First-principles data

We ran r²SCAN on a neutral Ga vacancy in Li2RhGa (F-43m) (Ga-rich) and found that its formation energy E_f is 2.67 eV.
We ran r²SCAN on the V_Zr[0] defect in Sc2Zr2N3 (C2/m) (Zr-rich) and found that its formation energy E_f is 3.26 eV.
We ran r²SCAN on the V_Sr[0] defect in CaCu5-type SrCu5 (P6/mmm) (Sr-rich) and found that its formation energy E_f is 2.26 eV.
When the V_Mo[0] defect in lacunar spinel GaMo4S8 (F-43m) (Mo-rich) is calculated with r²SCAN, the formation energy E_f is 2.87 eV.
We ran r²SCAN on the V_Sr[0] defect in Sr3Ga2O6 (I4/mmm) (site 4e at 0 0 0.18, Sr-rich) and found that its formation energy E_f is 7.90 eV.
When the V_O[0] defect in Sr5Nb5O17 (Pnnm) (site 4g at 0.29 0.29 0, O-rich) is calculated with r²SCAN, the formation energy E_f is 5.74 eV.
When the V_In[0] defect in SrIrIn4 (Pmma) (site 2f at 0.25 0.5 0.06, In-rich) is calculated with r²SCAN, the formation energy E_f is 1.39 eV.
We ran r²SCAN on the V_F[0] defect in CuAl2Si2O7F2 (Pnma) (F-rich) and found that its formation energy E_f is 4.92 eV.